Compound & Symmetry & Method & Remark & Result \\
\hline
cubic ZrC(100)/cubic GaN(110) junction & - & r2SCAN+rVV10 & - & minimum distance across the interface d$_{min}$ 2.28 Å; interface dipole potential -0.509 eV \\
Hf$_{3}$Ni–a-SiO$_{2}$ interface & - & DFT-r2SCAN & a learned potential made the glass & effective gate work function φ$_{m}$,eff 3.66 eV; metal work function after separation from the dielectric 3.49 eV; unrelaxed W$_{sep}$ 3.10 J/m^2 \\
Ba$_{2}$HgIn$_{3}$ & Cm & DFT-r2SCAN & - & bulk modulus B$_{0}$ 35 GPa \\
Pm-3m TlCl(100) on I-42d CuBSe2(101) & - & r2SCAN+rVV10 with HSE06 band edges & - & valence band discontinuity ΔE$_{v}$ (positive if higher in TlCl) -0.706 eV; conduction band discontinuity ΔE$_{c}$ (positive if higher in TlCl) -0.785 eV \\
hexagonal Mg(0001)/tetragonal BaNb$_{4}$O$_{6}$(001) junction & - & r2SCAN+rVV10 & - & separation work 1.13 J/m^2; minimum distance across the interface d$_{min}$ 2.02 Å; contact potential difference Φ(Mg) − Φ(BaNb$_{4}$O$_{6}$) 0.684 eV \\
rhombohedral PdCoO$_{2}$(01$\bar{1}$5)/cubic Rh(111) junction & - & r2SCAN+rVV10 & - & separation work 2.93 J/m^2; minimum distance across the interface d$_{min}$ 2.12 Å; contact potential difference Φ(PdCoO$_{2}$) − Φ(Rh) -1.07 eV \\
Ama2 Sr2SnS4(010) on I-42d CuGaS2(110), fit 2 & - & r2SCAN+rVV10 with HSE06 band edges & - & valence band discontinuity ΔE$_{v}$ (positive if higher in Sr$_{2}$SnS$_{4}$) -1.13 eV; conduction band discontinuity ΔE$_{c}$ (positive if higher in Sr$_{2}$SnS$_{4}$) 0.267 eV \\
cubic SrCl$_{2}$(111)/orthorhombic Si$_{2}$N$_{2}$O(100) junction, coincidence cell 3 & - & r2SCAN+rVV10 & - & minimum distance across the interface d$_{min}$ 2.13 Å \\